Task: estimate the transition-state theory on rev-vdW-DF2//r2SCAN+rVV10 result for the reaction O-GeMe3* + O3 → O-GeMe2(OOOMe)* (oxidant's insertion; following O-H* + GeMe4 → O-GeMe3* + CH4; the grafted Ge is bonded to one O of the surface) on low-cristobalite SiO2(101) with 4.9 single silanol groups per square nanometre (A = 1.63 nm² per surface cell) (remark: not checked against measurements; one determinant describes ozone poorly).
Answer: log10[k(300 °C)/s⁻¹], starting from the adsorbed state 2.9 and log10[k(400 °C)/s⁻¹], starting from the adsorbed state 4.2

Task: estimate the PBEsol on HSE06 geometries result for a Li(i)-Al(Hf) pair in monoclinic HfO2 (P2_1/c, #14) (charge +1, spin 1/2, about C1 symmetry, nucleus: Hf with 7 O at 2.05 to 2.23 Å, 2.2 Å from the atom with the most spin) (remark: the isotropic part lacks core polarization).
Answer: Hf-177 isotropic HFCC -15.3 MHz and axial part (A∥ − A_iso)/2 of the ¹⁷⁷Hf hyperfine tensor 0.89 MHz